{"formula": "zinc-blende GeSi", "sg": "F4̄3m", "case": "substitutional Pt on the Si site (PtSi)", "xc": "r2SCAN with HSE06 band edges", "remark": "spin-orbit coupling matters here, and is left out; less sure for a partly filled d or f shell", "(0/+) donor level above the valence band [eV]": 0.30, "(0/+) donor level below the conduction band [eV]": 0.79, "(-/0) acceptor level above the valence band [eV]": 0.81, "(-/0) acceptor level below the conduction band [eV]": 0.28}
{"formula": "isolated Zn atom on defective free-standing ML 1H-NbS₂ (one V_S, upper S sublayer)", "xc": "RPBE on rev-vdW-DF2 geometries", "remark": "not checked against measurements; from below, a trap on the path costs more to leave", "permeation barrier through the sheet from the upper side, relative to the adsorption site where the atom lands [eV]": 2.63, "out-of-plane diffusion barrier across the sheet from the bottom side, from the landing site [eV]": 2.08}
{"formula": "single Cu adatom on a pseudomorphic Co overlayer two atomic layers thick on Cu(100)", "xc": "transition-state theory on PBEsol", "remark": "not checked against measurements; the added element's arrangement is assumed", "k_hop per path along the easiest direction (T = 25 °C) [s⁻¹]": 9400, "k_hop per path along the easiest direction (T = 100 °C) [s⁻¹]": 480000, "k_hop per path along the easiest direction (T = 250 °C) [s⁻¹]": 4.3e+07, "k_hop per path along the easiest direction (T = 400 °C) [s⁻¹]": 5.2e+08}
{"formula": "the gas-phase silylation HfCl4 + SiH2Cl2 → Hf(SiHCl2)Cl3 + HCl", "xc": "ωB97X-D3(BJ)", "S(TS) − S(separated reactants) at 298 K and 1 bar on the singlet spin surface [J/(mol K)]": -158.8, "zero-point energy correction to the activation enthalpy from separated reactants (singlet pathway) [kJ mol⁻¹]": -4.6}
{"formula": "diamond cubic Si", "sg": "Fd-3m", "case": "vacancy of Si next to interstitial O, charge +1, spin 1/2, about C2v symmetry, nucleus: Si with 4 Si at 2.35 to 2.38 Å, 3.63 Å from the atom with the most spin, mean of 2 alike", "xc": "HSE06 hybrid DFT", "remark": "the isotropic part lacks core polarization", "isotropic part of the ²⁹Si hyperfine tensor [MHz]": -20.1, "anisotropic part b of the silicon-29 hyperfine interaction (where A∥ = a + 2b) [MHz]": -1.76}
{"formula": "amorphous InGaZnO₄ cooled from the melt at 3 K/ps", "case": "In atom (neighbours O at 2.06, 2.11, 2.13, 2.20, 2.26 and 2.39 Å; nearest metal In at 3.07 Å; 5.12 Å from the defect) at an O vacancy (charge +1; the missing O was bonded to 1 In, 1 Ga and 2 Zn; nearest metals Ga at 1.8 Å, Zn at 2.1 Å, Zn at 2.5 Å, In at 2.6 Å and Ga at 3.5 Å)", "xc": "HSE06 on r2SCAN geometries", "remark": "not checked against measurements; a learned potential made the glass; it may ionize in a larger cell; this method's Ga and In couplings were 30 to 70% too small in two measured radicals; the isotropic part lacks core polarization; this form is never the stable one in HSE06", "Fermi contact term for ¹¹⁵In [MHz]": 84.0, "A_min(¹¹⁵In) (hyperfine principal value of smallest magnitude) [MHz]": 82.0, "principal hyperfine parameter A_ii of ¹¹⁵In (second largest in magnitude) [MHz]": 82.0, "A_max(¹¹⁵In) (hyperfine principal value of largest magnitude) [MHz]": 88.0}
{"formula": "dissociative electron attachment to gas-phase SbOCl₃ yielding SbOCl₂⁻ + Cl", "xc": "r2SCAN-D4//ωB97X-D3(BJ)", "remark": "not checked against measurements", "thermochemical reaction threshold ΔE(0 K) [eV]": -1.36}
{"formula": "amorphous Al2O3", "case": "reaction Al-O + H2S → Al-SH + H-O of one molecule with one Al-O bond, at one 1.77 Å bond picked as typical, with the attacked Al bonded to 5 O, and the leaving O to 3 Al at angles of 127° and 130° to the bond", "xc": "r2SCAN+rVV10", "remark": "a learned potential made the glass; other bonds change too; the molecule falls apart with no barrier; the attacked bond doesn't fully break; includes a lasting rearrangement of the glass", "zero-point energy correction to the reaction energy (relative to the free gas and the empty glass) [eV]": 0.19}